Simulation summary

## gaseous Mo(C4H6)(CO)2, name: (butadiene)dicarbonylmolybdenum
binary-encounter-Bethe (BEB) theory on G0W0 levels//ωB97X-D3(BJ) results
remark: not checked against measurements
total electron-impact ionization cross section at 8 eV: 0.241 Å²
total electron-impact ionization cross section at 10 eV: 1.40 Å²
total electron-impact ionization cross section at 12 eV: 2.76 Å²
total electron-impact ionization cross section at 15 eV: 5.09 Å²
total electron-impact ionization cross section at 20 eV: 9.98 Å²
total electron-impact ionization cross section at 30 eV: 16.9 Å²

## amorphous Ga-Zn-O with Ga:Zn = 1:5, Ga atom (bonded to 5 O at 1.84 to 2.11 Å), quenched sample no. 3, free of defects
r2SCAN with semicore states results
remark: such values missed their lab check; a learned potential made the glass
quadrupole coupling C_Q of ⁷¹Ga: 8.5 MHz

## hydroxyl-covered monoclinic ZrO2(001) with 7.5 bridged OH groups per nm², band of the bend of OH bonded to two Zr (mixed with the symmetric Zr-O stretch of OH bonded to two Zr; antisymmetric Zr-O stretch of OH bonded to two Zr; the 4th highest in wavenumber of 4 such; one mode per cell) at the reacting site before the step O-H* + SiMe3(NMe2) → O-SiMe3* + HNMe2, slab model with a cell area of 1.1 nm²
r2SCAN+rVV10 results
remark: less sure, as it couples to atoms that were held
share of the named motion in the band: 58 %

## α-Al2O3 (R-3c), nitrogen–zirconium complex (N_{O}–Zr_{Al}), charge -1, spin 1/2, about C1 symmetry, nucleus: Al with 6 O at 1.84 to 2.00 Å, 3.47 Å from the atom with the most spin
r2SCAN on HSE06 geometries results
remark: the isotropic part lacks core polarization
isotropic ²⁷Al hyperfine coupling a: 25.3 MHz
axial ²⁷Al hyperfine coupling b (A∥ = a + 2b): 1.39 MHz

## monoclinic HfO2 (P2_1/c), rhodium interstitial, charge 0, spin 1/2, about C1 symmetry, nucleus: Hf with 7 O at 2.04 to 2.35 Å, 2.9 Å from the atom with the most spin
HSE06 results
remark: this charge is never the stable one
net spin on the atom (in its Voronoi cell): -0.008 electrons
net d spin on the atom (in its PAW sphere): -0.007 electrons

## β-Si3N4(0001) with 6.0 NH2 and 6.0 NH per nm², band of the wag of NH2 bonded to Hf and Si (mixed with the skeletal bend at Si bonded to four N; the lower in wavenumber of 2 such; one mode per cell) at the reacting site after the step N-HfCl(NH2)2* + NH3 → N-Hf(NH2)3* + HCl (earlier: HfCl4 binds at N-H and loses Cl as HCl, then NH3 replaces the grafted group's Cl with NH2, releasing HCl (twice)), 1.5 nm² cell
PBEsol results
remark: not checked against measurements; the product may have lower forms; less sure, as it couples to atoms that were held; rough, from few k-points
infrared intensity (per cell, summed over both in-plane directions): 38 km/mol

## amorphous In-Zn oxide (In:Zn = 1:1), O atom (bonded to 2 In and 2 Zn; 3.09 Å from the defect) at an O vacancy (charge +2; the missing O was bonded to 2 In and 2 Zn; nearest metals Zn at 2.4 Å, In at 2.5 Å, Zn at 2.7 Å, In at 2.8 Å and Zn at 2.9 Å)
LAK on r2SCAN geometries results
remark: such values missed their lab check; a learned potential made the glass
quadrupole coupling C_Q of ¹⁷O: 4.89 MHz

## amorphous In2O3, O atom (bonded to 3 In; 3.34 Å from the defect) at interstitial H (charge -1; as a hydroxyl; nearest metals In at 2.4 Å, In at 2.6 Å, In at 2.6 Å, In at 2.9 Å and In at 2.9 Å)
r2SCAN results
remark: such values missed their lab check; a learned potential made the glass; it may ionize in a larger cell; metals trap two of the electrons, and in HSE06 such forms are almost never as stable as charge +1; includes a lasting rearrangement of the glass
quadrupole coupling C_Q of ¹⁷O: 4.19 MHz
field-gradient asymmetry η: 0.52

## adsorbate-free Mo (110) facet, C atom (bonded to 4 C; one of 2 alike) of intact adsorbed 2,2,6,6-tetramethyl-3,5-heptanedione (enol), areal coverage of 0.65 per square nanometer
r2SCAN+rVV10 results
shortest bond length C-C: 1.53 Å
longest bond length C-C: 1.54 Å
height above the adsorbate-free surface's top heavy atom: 3.4 Å

## Ti (P63/mmc), Os on Ti's site at the I2 stacking fault on (0001)
r2SCAN results
remark: this method probably overstates the magnetism
magnetic moment of Os (on the site nearest the fault plane): 0.00 μB

## ZnS (F-43m), Cl on S's site at the perfect screw dislocation, Burgers vector 1/2⟨110⟩, line along ⟨110⟩, core structure: shuffle set, in the middle of a six-membered ring, one defect per 15.2 Å of line
dielectric-dependent r2SCAN hybrid on r2SCAN geometries results
remark: the same calculation in r2SCAN missed its lab check in Si; the core shifts or is rebuilt, so it depends on the defects' spacing
binding energy to the dislocation (positive if they attract, charge +1): 0.57 eV

## WN (Pm-3m), migration of the iridium interstitial
optB86b-vdW on r2SCAN geometries results
remark: not checked against measurements
migration barrier (in all three dimensions): 5.11 eV
solution energy at the highest saddle (against bulk Ir): 7.82 eV
energy of the true interstitial above the lowest form, where it takes a host atom's site: 0.66 eV
migration barrier as a true interstitial, never resting on a host atom's site: 5.29 eV

## gaseous Si(O)H, name: hydridooxosilicon
binary-encounter-Bethe (BEB) theory on G0W0 levels//ωB97X-D3(BJ) results
remark: not checked against measurements
total electron-impact ionization cross section at 10 eV: 0.00388 Å²
total electron-impact ionization cross section at 12 eV: 0.166 Å²
total electron-impact ionization cross section at 15 eV: 0.849 Å²
total electron-impact ionization cross section at 20 eV: 2.08 Å²
total electron-impact ionization cross section at 30 eV: 3.75 Å²
total electron-impact ionization cross section at 50 eV: 5.07 Å²

## Ni_Al substitution at the (112)[1-10] STGB in θ-CuAl2, solute coverage 1.21 atoms/nm²
r2SCAN + Landauer transport results
remark: this method missed its lab check on pure metals' clean boundaries; may include another fault beside the boundary; a lower structure may exist; may not be converged
specific resistance added to the clean boundary's: 0.106 fΩ m²
specific resistance: 0.694 fΩ m²
mean electron reflection probability: 40.8 %
Landauer conductance per area: 0.5884 ×10¹⁵ S/m²

## zinc-blende SiGe, gallium–gallium complex (Ga_{Si}–Ga_{Si}), an ordered alloy, charge -1, spin 1/2, about C2v symmetry, nucleus: Si with 4 Ge at 2.40 Å, 9.92 Å from the atom with the most spin, mean of 2 alike
r2SCAN on HSE06 geometries results
remark: the cell is far too small for this state; the isotropic part lacks core polarization
isotropic ²⁹Si hyperfine coupling a: -2.70 MHz
axial ²⁹Si hyperfine coupling b (A∥ = a + 2b): -1.77 MHz

## initially bare tetragonal SrTiO3(001), SrO-ended, after replacing 0.8 O per nm² by 2 F each, 1.21 nm² cell
r2SCAN+rVV10 results
shift of the vacuum level from the unmodified surface (against the potential deep in the slab): 0.63 eV

## Ta4N5 (I4/m), beryllium interstitial
PBEsol on r2SCAN geometries results
remark: not checked against measurements
solution energy (against bulk Be): 0.61 eV

## initially clean Ag(111) after adsorption of 4.6 N atoms per nm², removal of one surface atom as Ag(g), in-plane supercell area: 0.86 nm2
rev-vdW-DF2//r2SCAN+rVV10 results
remark: not checked against measurements; a rebuilt layer, which a real surface needn't reach; an upper bound; r2SCAN+rVV10's magnetism here may be an artefact
removal energy (at the easiest site found, with any ligands taken from the surface): 2.30 eV

## HfZrO4 (Pc), gallium–lanthanum complex (Ga_{Hf}–La_{Hf}), polar orthorhombic phase, Hf and Zr in alternate (001) planes, charge -1, spin 1/2, about C1 symmetry, nucleus: La with 8 O at 2.31 to 2.93 Å, part of the defect, 4.48 Å from the atom with the most spin
DD-PBE0 on HSE06 geometries results
remark: this charge is never the stable one; the isotropic part lacks core polarization
isotropic ¹³⁹La hyperfine coupling a: 81.2 MHz
axial ¹³⁹La hyperfine coupling b (A∥ = a + 2b): 24.0 MHz

## zinc and tungsten co-doped AlN, rocksalt phase, at 12.5% and 4.17% of the cation sites, respectively, fully relaxed Al40Zn6W2N48 supercell, one special quasi-random structure
r2SCAN+rVV10 results
effective coordination number of Al: 5.9
mean bond length of Al: 2.028 Å
effective coordination number of Zn: 5.8
mean bond length of Zn: 2.127 Å
effective coordination number of W: 5.6
mean bond length of W: 1.997 Å

## the aqueous cleavage of the Si-O bond of Si-OH at a bridgehead of the cage Si(OSiH2O)3SiH (a cluster model of SiO2) by water (helped by H3PO4), 3 further explicit waters, etchant at 1 mol/L, associative path
PBE0-D3(BJ)/SMD//B3LYP-D4 results
remark: this method missed its lab check
Gibbs energy of the reactant complex relative to the separated reactants (25 °C): 11.1 kJ/mol
Gibbs energy of the first transition state relative to the separated reactants (Si-O forms, 25 °C): 70.4 kJ/mol
Gibbs energy of the intermediate relative to the separated reactants (adduct, 25 °C): 59.7 kJ/mol
Gibbs energy of the second transition state relative to the separated reactants (Si-O breaks and 2 H transfers, 25 °C): 73.0 kJ/mol
Gibbs energy of the product complex relative to the separated reactants (25 °C): 24.3 kJ/mol

## cleavage of the Si–O bond by H3PO4 in water for the SiF3-OSiH3 cluster model of SiO2, extra explicit waters: 6, etchant: 1 M, mechanism: associative
ωB97M-V/SMD//B3LYP-D4 results
remark: this method missed its lab check
Gibbs energy of the reactant complex relative to the separated reactants (25 °C): 36.0 kJ/mol
Gibbs energy of the first transition state relative to the separated reactants (Si-O forms, 25 °C): 42.2 kJ/mol
Gibbs energy of the first intermediate relative to the separated reactants (adduct, 25 °C): 10.1 kJ/mol
Gibbs energy of the second transition state relative to the separated reactants (Si-O forms, 25 °C): 24.8 kJ/mol
Gibbs energy of the second intermediate relative to the separated reactants (adduct, 25 °C): -0.5 kJ/mol
Gibbs energy of the third transition state relative to the separated reactants (3 H transfers, 25 °C): 20.8 kJ/mol

## isolated slab of 6 cation layers cleaved from bulk rutile SnO2 (P42/mnm) along the (100) plane, 2×1 slab, +1 O (as peroxide) per surface per 30 Å² cell
r2SCAN on r2SCAN+rVV10 geometries results
remark: not checked against measurements
surface energy (mean of both faces, relative to the crystal and free O2 at 0 K): 2.09 J/m2
energy relative to the bulk rutile (P42/mnm) phase and free O2 at 0 K: 661.7 meV per cation
energy change from the bare film (per O added as a peroxide, taking up O2, negative if favorable): 1.215 eV
magnitude of the difference between its faces' vacuum levels: 0.02 eV

## TiSi (Pnma), phosphorus interstitial, most favorable position, P surrounded by 4 Ti and 4 Si atoms
r2SCAN results
Bader charge of P: -1.60 e
Bader volume of P: 16.0 Å³